Computed values

We ran r2SCAN meta-GGA on NaCl-type HfC (uniaxially strained by +0.5% along [110]) and found that its resistivity at 300 K is 13.6 μΩ cm. When unstrained HfC (rock salt, Fm-3m) is measured, the resistivity is 45 μΩ cm. When NbZrW (space group #74) (fixed NbVW cell) is calculated with r2SCAN meta-GGA, the resistivity at 300 K is 30.1 μΩ cm. When Au2Ag2Al (space group #139) (fixed Pd2Ag2Al cell) is calculated with DFT (PBEsol), the resistivity at 300 K is 4.0 μΩ cm. When La4CSeS2 (space group #10) (fixed Y4CSeS2 cell) is calculated with DFT (PBEsol), the resistivity at 300 K is 34.7 μΩ cm. When NiCuIn (space group F-43m) is calculated with DFT (PBEsol), the resistivity at 300 K is 8.0 μΩ cm. We ran DFT (PBEsol) on ordered Ba0.5Ca0.5 (space group #227) (remark: doubtful: two programs disagree under PBEsol) and found that its resistivity at 300 K is 76.9 μΩ cm. We ran DFT (PBEsol) on La2IrPd (space group #38) and found that its resistivity at 300 K is 21.5 μΩ cm. When HfRu2Si2 (space group #139) is calculated with DFT (PBEsol), the resistivity at 300 K is 20.9 μΩ cm. We ran DFT (PBEsol) on Ta3Ti3Ge2Si (space group P-62m) (on the lattice of Zr3Ti3Ge2Si) (remark: doubtful) and found that its resistivity at 300 K is 187.3 μΩ cm. When Sc2TiRu3Si3 (space group #38) is calculated with DFT (PBEsol), the resistivity at 300 K is 67.0 μΩ cm. When SrPdSb (space group #187) is calculated with r2SCAN meta-GGA, the resistivity at 300 K is 21.0 μΩ cm. We ran DFT (PBEsol) on BaPt3Ga4 (space group #123) and found that its resistivity at 300 K is 24.9 μΩ cm.